Simulation summary

rev-vdW-DF2 gives atomic H adsorbed on Al/Ir-terminated IrAl(110) precovered with 7.8 H per nm² (1.02 nm² cell) a net Bader charge of the adsorbate of -0.20 e, a ΔWF on adsorption of -0.09 eV and a highest unscaled harmonic adsorbate frequency ω_max of 1965 cm⁻¹. HSE06 on r²SCAN geometries gives copper interstitial at the Sb-core 30-degree Shockley partial in AlSb [F-43m, #216] (Burgers vector 1/6⟨112⟩, line along ⟨110⟩, glide plane (111), core structure: glide set, with its core atoms paired along the line, one defect per 17.5 Å of line) (remark: the same calculation in r2SCAN missed its lab check in Si; the clean core has a lower form, which was corrected for; includes the potential of a charged line, which depends on the cell) a defect–dislocation binding energy at EF = EV + 0.14 eV, positive for attraction of 0.01 eV and a defect–dislocation binding energy at EF = EV + 1.01 eV, positive for attraction of 1.42 eV.